DFT results

crystal  space group  functional  result
RaTe2O6  No. 63  r2SCAN meta-GGA  r2SCAN gap without the coupling 2.50 eV
SrCa3(CO3)4  No. 155  r2SCAN meta-GGA  formation energy -2.42 eV/atom
barium niobium tungsten oxide (Ba2Nb3WO12)  No. 166  r2SCAN+U  bulk modulus 97 GPa
TlGeVCl6  No. 149  r2SCAN+U+rVV10  sizes of spin moments (with spin-orbit coupling, V) 1.79 μB; net spin moment (with spin-orbit coupling) 2.00 μB per formula unit